First-principles data

r²SCAN run on Ba2AgScO4 in P4/mmm, no. 123 finished: conduction-band effective mass parallel to the ab plane = 1.2 m_e, effective mass of electrons along the crystallographic c axis = 4.2 m_e
r²SCAN run on La8RhZn2 in C2/m, no. 12 finished: volume-specific absorption cross-section σ_abs/V of a small sphere in H₂O (400–700 nm) = 16 μm²/μm³, volume-specific absorption cross-section σ_abs/V of a small sphere in H₂O (700–1350 nm) = 3.7 μm²/μm³
r²SCAN run on La3Ni4Ga7 in C2/m, no. 12 finished: perceptual lightness L* = 80, a* = 2, colour coordinate b* = 4, CIELAB chroma C* = 5
r²SCAN run on ScNiPdSn in F-43m, no. 216 finished: ε_2^inter(3 eV) = 11, ε_2^inter(5 eV) = 9.6
r2SCAN+rVV10 run on InSn2GeTe4 in P2/m finished: average Bader charge of In = 0.67 e, average Bader charge of Sn = 0.67 e, average Bader charge of Ge = 0.43 e, average Bader charge of Te = -0.61 e
r2SCAN+U run on RbTl2NpF8 in I-4m2, no. 119 finished: average atomic basin volume of rubidium from Bader analysis = 25.1 Å3, average atomic basin volume of thallium from Bader analysis = 29.5 Å3, average atomic basin volume of neptunium from Bader analysis = 14.3 Å3, average atomic basin volume of fluorine from Bader analysis = 15.1 Å3
r2SCAN+rVV10 run on SnClF in Pnma, no. 62 finished: electron occupation of the 2p subshell per fluorine atom = 5.6, F 2p-band center vs. VBM (occupied states) = -4.47 eV
r²SCAN run on Ni2MnAl in P4/mmm, no. 123 finished: unscreened intraband plasma energy = 5.57 eV, minimum Drude plasma frequency over polarization directions = 5.19 eV, position of the lowest plasmon resonance = 15.92 eV, plasmonic quality factor −ε_1/ε_2 at 633 nm = 0.11, fraction of incident sunlight absorbed by an opaque specimen = 42 %, luminous transmittance T_lum for a 10 nm thin film = 32 %
r²SCAN run on gray tin (Sn) finished: ε′(633 nm) = 9.3, Im(ε) at 633 nm = 14
r²SCAN run on K2PtPuO6 in Fm-3m, no. 225 finished: magnetic moment = 0.20 μB per atom
r2SCAN+rVV10 run on Ag2Br2Cl in C2/m, no. 12 finished: C11 = 32.1 GPa, C12 = 24.5 GPa, C13 = 20.8 GPa, C22 = 81.4 GPa, C23 = 26.0 GPa, C33 = 55.0 GPa
r²SCAN run on IrIn6 in P4/mmm, 193Ir Mössbauer spectrum finished: Ir isomer shift relative to Ir metal = -0.21 mm/s
r²SCAN run on Li6TcO6 in P-1, no. 2 finished: Tc atomic magnetic moment μ(Tc) = 0.53 μB
r2SCAN+U run on K2FeF5 in C2/m finished: average spin moment m_s per Fe site including the moments it induces = 5 μB
r²SCAN run on CsN3O4 in Pca21 finished: electron occupation of the 5p subshell per cesium atom = 6.0, Cs 5p-band center vs. VBM (occupied states) = -5.46 eV, electron occupation of the 2p subshell per nitrogen atom = 2.2, N 2p-band center vs. VBM (occupied states) = -4.99 eV, electron occupation of the 2p subshell per oxygen atom = 4.4, O 2p-band center vs. VBM (occupied states) = -2.71 eV
r²SCAN run on Ba2Cu4SnSb3 in P-4m2 finished: formation enthalpy = -0.52 eV per atom